Computed values

Ca3Ni8Pt (R-3m) | DFT (r2SCAN) | bulk modulus: 123 GPa
Ga4GeS4 (Pa-3) | DFT (r2SCAN) | bulk modulus: 44 GPa
BaPd2Zn2 (I4/mmm) | DFT (r2SCAN) | bulk modulus: 69 GPa
CaCrO3 (Pnma) | DFT (PBEsol) | bulk modulus: 200 GPa [measured: bulk modulus = 189 GPa (perovskite, 298 K, high-pressure x-ray diffraction)]
TlICl4 (Fddd) | DFT (r2SCAN) | bulk modulus: 14 GPa
MgMnSi (P4/nmm) | DFT (r2SCAN) | bulk modulus: 71 GPa
Li2O (lithia) (Fm-3m) | DFT (r2SCAN) | bulk modulus: 87 GPa [measured: bulk modulus = 89 GPa (room temperature or extrapolated to static limit)]
Ag2ZnGeSeS3 (Cm) | DFT (r2SCAN) | bulk modulus: 63 GPa